First-principles data

SrMnGa in No. 129 by SevenNet-0 (machine-learned potential) -> shear modulus (Hill average) 11.90 GPa, Young's modulus (Hill average) 31.63 GPa, elastic constant C11 49.11 GPa, elastic constant C12 12.97 GPa, elastic constant C13 27.50 GPa, elastic constant C33 47.25 GPa
YGa3N4 in Pmm2 by PET-OMat-S (machine-learned potential) -> shear modulus (Hill average) 60.93 GPa, Young's modulus (Hill average) 159.7 GPa, Poisson's ratio (Hill average) 0.310, longitudinal speed of sound in a polycrystal 6.314 km/s, transverse speed of sound in a polycrystal 3.312 km/s, elastic Debye temperature 466.2 K
Cd3Hg3Se2Te4 in No. 8 by MACE-MPA-0 (machine-learned potential) -> shear modulus (Hill average) 12.72 GPa, Young's modulus (Hill average) 33.98 GPa, Poisson's ratio (Hill average) 0.336, longitudinal speed of sound in a polycrystal 2.830 km/s, transverse speed of sound in a polycrystal 1.407 km/s, elastic Debye temperature 144.2 K
TiV3C2N2 in P-6m2 by PET-OMat-S (machine-learned potential) -> shear modulus (Hill average) 169.3 GPa, Young's modulus (Hill average) 426.0 GPa, elastic constant C11 484.7 GPa, elastic constant C12 129.9 GPa, elastic constant C13 203.4 GPa, elastic constant C33 654.0 GPa
Co2Pt7 in P-31m by SevenNet-0 (machine-learned potential) -> shear modulus (Hill average) 46.78 GPa, Young's modulus (Hill average) 129.8 GPa, elastic constant C11 281.6 GPa, elastic constant C12 163.8 GPa, elastic constant C13 138.4 GPa, elastic constant C33 283.6 GPa
Rb2Cd2SbBi in No. 99 by PET-MAD-S 1.6 (machine-learned potential) -> shear modulus (Hill average) 11.69 GPa, Young's modulus (Hill average) 29.35 GPa, elastic constant C11 41.34 GPa, elastic constant C12 7.26 GPa, elastic constant C13 13.16 GPa, elastic constant C33 30.58 GPa
GdNbS4 in C2/c by SevenNet-l3i5 (machine-learned potential) -> shear modulus (Hill average) 25.61 GPa, Young's modulus (Hill average) 68.08 GPa, Poisson's ratio (Hill average) 0.329, longitudinal speed of sound in a polycrystal 4.636 km/s, transverse speed of sound in a polycrystal 2.341 km/s, elastic Debye temperature 277.2 K
ScB4N5 in No. 44 by PET-MAD-S 1.6 (machine-learned potential) -> shear modulus (Hill average) 160.4 GPa, Young's modulus (Hill average) 402.9 GPa, Poisson's ratio (Hill average) 0.256, longitudinal speed of sound in a polycrystal 11.54 km/s, transverse speed of sound in a polycrystal 6.608 km/s, elastic Debye temperature 1134 K
KAcFeH6 in P3m1 by PET-OMat-S (machine-learned potential) -> shear modulus (Hill average) 24.40 GPa, Young's modulus (Hill average) 55.16 GPa, elastic constant C11 108.7 GPa, elastic constant C12 29.69 GPa, elastic constant C13 3.73 GPa, elastic constant C33 17.84 GPa
Ni4Cd3Al in No. 139, on the lattice of Pd4Cd3Al by MACE-MPA-0 (machine-learned potential) -> shear modulus (Hill average) 21.90 GPa, Young's modulus (Hill average) 57.32 GPa, elastic constant C11 83.55 GPa, elastic constant C12 19.73 GPa, elastic constant C13 45.14 GPa, elastic constant C33 62.56 GPa
MnRu5Ga4 in P4/mmm, on the lattice of MnCo5Ga4 by MACE-MPA-0 (machine-learned potential) -> shear modulus (Hill average) 155.2 GPa, Young's modulus (Hill average) 412.2 GPa, elastic constant C11 540.2 GPa, elastic constant C12 324.3 GPa, elastic constant C13 322.6 GPa, elastic constant C33 575.2 GPa
MoCo3Si4 in R3 by MACE-MPA-0 (machine-learned potential) -> shear modulus (Hill average) 103.8 GPa, Young's modulus (Hill average) 266.2 GPa, elastic constant C11 324.4 GPa, elastic constant C12 126.8 GPa, elastic constant C13 140.2 GPa, elastic constant C33 383.8 GPa
InB3N4 in No. 8 by rev-vdW-DF2 -> shear modulus (Hill average) 56.60 GPa, Young's modulus (Hill average) 150.1 GPa, Poisson's ratio (Hill average) 0.326, longitudinal speed of sound in a polycrystal 7.302 km/s, transverse speed of sound in a polycrystal 3.708 km/s
RbRaF6 in No. 147 by PET-MAD-S 1.6 (machine-learned potential) -> shear modulus (Hill average) 18.44 GPa, Young's modulus (Hill average) 46.94 GPa, highest zone-centre vibration of the computed cell 545.8 cm⁻¹, energy relative to the Pm-3 order -97.06 meV/atom, Poisson's ratio (Hill average) 0.273, longitudinal speed of sound in a polycrystal 3.289 km/s
LiZrRhSi in No. 216 by MACE-MPA-0+D3(BJ) (machine-learned potential) -> shear modulus (Hill average) 85.20 GPa, Young's modulus (Hill average) 226.0 GPa, elastic constant C11 295.3 GPa, elastic constant C12 178.0 GPa, elastic constant C44 109.5 GPa, Poisson's ratio (Hill average) 0.327
TaW2Ti4Cu2 in No. 12 by MACE-MPA-0 (machine-learned potential) -> shear modulus (Hill average) 36.81 GPa, Young's modulus (Hill average) 102.1 GPa, Poisson's ratio (Hill average) 0.387, longitudinal speed of sound in a polycrystal 4.400 km/s, transverse speed of sound in a polycrystal 1.892 km/s, elastic Debye temperature 255.0 K